compound & theory & remark & distance to the nearest Co atom (at the easiest hop's saddle) [Å] & height above the clean surface's outermost atom (at the easiest hop's saddle) [Å] & Bader charge (at the easiest hop's saddle) [e] & magnitude of its Hirshfeld spin moment (at the easiest hop's saddle) [μB] \\
\hline
a single Ru adatom on Co(0001) with Pb in a quarter of its top layer & RPBE & the added element's arrangement is assumed & 2.23 & 0.64 & -0.23 & 1.60 \\